Compound; Symmetry; Case; Functional; Remark; Electron affinity (EA) [eV]; experimental value
Sb2 Te3; -; 2D sheet; GGA-PBE; -; 4.36; -
(101̄0)-oriented wurtzite AlN surface; P6₃mc; 8.1 Å thin film; revTPSS; -; 2.89; AlN (wurtzite, P63mc): electron affinity = 1.9 eV (298 K)
(100)-oriented ordered Ba₀.₅Sr₀.₅O₂ surface; Pmn2₁; 7.6 Å thin film; GGA-PBEsol; -; 0.98; -
(100)-oriented α-MgH₂ surface; P4₂/mnm; 13.5 Å thin film; r2SCAN+D3(BJ); -; 2.47; -
SnSiO4; Pmn21; (100) surface, 8.9 Å film; GGA-PBEsol; -; 5.89; -
Al2O3; R-3; (11-20) surface, 9.7 Å film; MS2; -; 3.48; Al2O3 (phase not stated): electron affinity = 1.92 eV
(112̄0)-oriented wurtzite BN surface; -; 8.9 Å thin film; HSE06@PBE; -; 2.22; BN (cubic, F-43m): electron affinity = -0.3 eV
Mg1 O2 Pb1; P4mm; 2D sheet, 1L; r2SCAN+rVV10; doubtful; 1.90; -